DFT results

Formula & Space group & Case & Method & Remark & Result \\
\hline
cubic BiCu$_{4}$Mg & F-43m & - & BEEF-vdW & - & compression modulus 80 GPa \\
rhombohedral CdS$_{2}$Te$_{3}$Zn$_{4}$ (11-20) surface & R3m & 8.3 Å slab & MS1 & doubtful: it includes the strain energy of another functional's geometry & surface energy σ 0.24 J m-2 \\